Simulation summary

formula; symmetry; system; method; remark; surface energy [J/m2]
In₃GaAl₂N₆; C2; (100) surface plane, 9.9 Å film; MS0; doubtful: it includes the strain energy of another functional's geometry; 1.81